We ran HSE06 on CaCu4P2 (R-3m) (+1% biaxial strain in the (0001) plane) and found that its lowest optical phonon frequency at Γ (imaginary shown as negative) is 71.57 cm^-1.

We ran HSE06 on Pt3Al (Pm-3m) (-0.75% strain applied along the [111] axis) and found that its lowest optical phonon frequency at Γ (imaginary shown as negative) is 104.5 cm^-1.

When ZnCdAl2Br8 (P1) is calculated with rVV10, the lowest optical phonon frequency at Γ (imaginary shown as negative) is 28.42 cm^-1.

We ran PBEsol on YInGaAlAs4 (Pm) and found that its lowest optical phonon frequency at Γ (imaginary shown as negative) is 20.08 cm^-1.

When Ta2Nb (P4/nmm) is calculated with PET-OMat-S (machine-learned potential), the lowest optical phonon frequency at Γ (imaginary shown as negative) is 45.49 cm^-1.

We ran HSE06 on LaPtSn2Si (I4mm) and found that its lowest optical phonon frequency at Γ (imaginary shown as negative) is 69.49 cm^-1.

When SiGe5P8 (Cc) is calculated with PBEsol, the lowest optical phonon frequency at Γ (imaginary shown as negative) is 53.94 cm^-1.

We ran AM05 on Ba2SrCa (Cmmm) and found that its lowest optical phonon frequency at Γ (imaginary shown as negative) is 31.24 cm^-1.

We ran r²SCAN on chalcopyrite CuGaTe2 (I-42d) (+1.5% strain applied along the [110] axis) and found that its lowest optical phonon frequency at Γ (imaginary shown as negative) is 59.85 cm^-1.

We ran PBEsol on W4Nb3Mo (Cm) and found that its lowest optical phonon frequency at Γ (imaginary shown as negative) is 144.1 cm^-1.

When cubic diamond (C) (strained +2.25% in shear between [001] and [110]) is calculated with GFN1-xTB (tight binding), the lowest optical phonon frequency at Γ (imaginary shown as negative) is 1297 cm^-1.

When AlRhF6 (R-3) is calculated with r²SCAN, the lowest optical phonon frequency at Γ (imaginary shown as negative) is 170.7 cm^-1, the average high-frequency dielectric constant is 2.688, the orientationally averaged refractive index in the long-wavelength limit is 1.639 and the ne − no is 0.035.